Simulation summary

amorphous-phase GeSe, reaction Ge-Se + HF → Ge-F + H-Se of one molecule with one Ge-Se bond, at one 2.37 Å bond picked for a low transition state, with the attacked Ge bonded to 2 Se and 2 Ge, and the leaving Se to 2 Ge at an angle of 113° to the bond, before the molecule comes by r2SCAN+rVV10 (remark: a learned potential made the glass) -> net charge on the attacked Ge by Bader partitioning 0.49 e, Bader charge of the leaving selenium -0.62 e